First-principles data

When Y2SiBr2 in R-3m is calculated with HSE06+D3(BJ), the calculated band gap is 0.4 eV.
We ran GW (G0W0 from HSE06) on Pb4Se3Te in Imm2, no. 44 and found that its calculated band gap is 1.6 eV.
When gold copper gallium arsenide (Au4CuGaAs) in P4/mmm, no. 123 is calculated with DFT-HSE06 (remark: doubtful: it relaxed to a cell whose proportions differ from the given one's by over 8%), the calculated band gap is 0.0 eV.
We ran OFR2 on Lu4N2O3 in C2/m, no. 12 and found that its calculated band gap is 1.9 eV.
When Rb2SeBr4 in I4/mmm, no. 139 is calculated with DFT (LDA), the calculated band gap is 1.6 eV.
We ran HSE06+D3(BJ) on AgHSe in Aem2 (remark: doubtful: it relaxed to a cell whose proportions differ from the given one's by over 8%) and found that its calculated band gap is 1.8 eV.
When Fe2RuAl3 intermetallic in P4/mmm, no. 123 is calculated with AM05, the calculated band gap is 0.0 eV.
We ran vdW-DF-cx on MoRu2Ni intermetallic in P-6m2, no. 187 (P = 3 GPa) and found that its calculated band gap is 0.0 eV.